trigonal Ta2Nb2CN in P3m1, #156, (11-20) in-plane biaxial strain of +2%, no out-of-plane cell relaxation / DFT-PBEsol / density of states within about 0.2 eV of the Fermi level: 0.393 states/eV per atom / energy relative to the unstrained cell: 19.72 meV/atom / mean in-plane stress, positive in tension: 11.16 GPa
cubic Cr3Ge (chromium germanide) in Pm-3n, #223 / SCAN / density of states within about 0.2 eV of the Fermi level: 0.744 states/eV per atom